First-principles data

r²SCAN+rVV10 predicts that a supported Ir_6 cluster on bare α-MoO3(010) (putative global minimum, unreacted with the surface) (remark: this method missed its lab check; includes a change of depth between the clusters) has a dissociation energy into adsorbed 3-atom and 3-atom clusters of 1.93 eV.